Simulation summary

hexagonal BaHfZn₄ in P6/mmm, No. 191
functional: r²SCAN
bulk modulus: 63 GPa

rhombohedral InSiSe in R-3m, No. 166
functional: r2SCAN+rVV10
bulk modulus: 37 GPa

monoclinic MgPd₃Ag in C2/c, No. 15
functional: r²SCAN
bulk modulus: 134 GPa

monoclinic YNiAl₁₁ in C2/m, No. 12
functional: r²SCAN
bulk modulus: 94 GPa

α-bismuth orthotantalate
functional: r²SCAN
bulk modulus: 105 GPa

Bi6SiTe10 in R-3m
functional: r2SCAN+rVV10
bulk modulus: 31 GPa

Sc5ZnIn4 in P4/mmm
functional: r²SCAN
bulk modulus: 74 GPa

cubic caesium hexachloromolybdate(IV) in Fm-3m, No. 225
functional: r2SCAN+U+rVV10
bulk modulus: 16 GPa

tetragonal FeNi₂PdN in P4/mmm, No. 123
functional: r²SCAN
bulk modulus: 214 GPa

C11H12ClN3S2 in P-1
functional: r2SCAN+rVV10
bulk modulus: 13 GPa

Cu7In in Fm-3m
functional: r²SCAN
bulk modulus: 142 GPa

orthorhombic BaAuIn₄ in Cmcm, No. 63
functional: r²SCAN
bulk modulus: 48 GPa